Calculated properties

Compound & Space group & Theory & Remark & Result \\
\hline
tetragonal CoPdPt$_{2}$(1 1 1) surface & P4/mmm & RPBE & on (111), next to Co and Pt & activation barrier E$_{a}$ for O$_{2}$(ads) dissociation calculated with the RPBE functional 0.10 eV; DFT-RPBE transition state energy for dissociative chemisorption of O$_{2}$ -0.55 eV \\
cubic Cu$_{3}$P(1 0 0) surface & I$\bar{4}$3d & RPBE & on (100), next to Cu & activation barrier E$_{a}$ for O$_{2}$(ads) dissociation calculated with the RPBE functional 0.14 eV; DFT-RPBE transition state energy for dissociative chemisorption of O$_{2}$ -0.75 eV; DFT-RPBE energy of side-by-side O$_{2}$ dissociation products -2.84 eV \\